Q: What does r2SCAN+rVV10 give for a nanosheet of TcAg₂Br₆ (R3̄) (1 layer)?
A: The mean distance to the nearest neighbour is 2.575 Å, the height between the outermost atoms is 2.900 Å and the lattice constant a is 6.852 Å.

Task: estimate the r2SCAN result for the (010) face of WTaSi (Ima2) (6.0 Å film).
Answer: mean distance to the nearest neighbour 2.504 Å, distance between the film's outermost nuclei 4.573 Å and shortest distance between two atoms 2.447 Å